Calculated properties

| compound | space group | functional | result |
|---|---|---|---|
| BaSr2CaTe4 | P2/m | GGA-PBEsol | calculated widest gap near the Fermi level 1.451 eV; calculated gap between filled and empty levels 1.451 eV |
| TiMo3Se3Te5 | P1 | r²SCAN+rVV10 | lattice constant a 3.489 Å; lattice constant b 6.063 Å; lattice constant c 14.08 Å |